Simulation summary

* Na3V5O14 (P-1): r2SCAN+rVV10 modulus of elasticity in shear 12 GPa, tensile modulus 33 GPa